Simulation summary

Calculations on the gas-phase ligand exchange Co(acac)2 + AlH(CH3)2 → CoH(acac) + Al(acac)(CH3)2 (acac: acetylacetonate) with ωB97X-D3(BJ) yield a r(Co–H) for the bond formed in the first product of 1.58 Å, a Co-H Mayer BO (bond formed, product 1) of 0.98, a Hirshfeld partial charge on the Co atom of the first product of 0.37 e, a d(Al–O) of the new bond in the second product of 1.85 Å, a Mayer bond index for the Al-O bond formed in the second product of 1.34 and a partial atomic charge of aluminum in the second product (Hirshfeld method) of 0.50 e.